First-principles data

aqueous conversion of [Cu(C6H5O7)(OH)(H2O)]²⁻ (distorted square pyramidal, doublet, ligand bound by 1 alcohol OH and 2 carboxyl O, protonated at coordinated alcohol O) to [Cu(C6H5O7)(OH)(H2O)2]²⁻ (square pyramidal, doublet, ligand bound by 1 alcohol OH and 1 carboxyl O, protonated at coordinated alcohol O), balanced by liquid water; ligand, in any protonation state: citrate
functional: r2SCAN-D4/SMD//B3LYP-D4 with no outer waters
remark: not checked against measurements
change in standard Gibbs free energy at 25 °C: 12.1 kJ mol⁻¹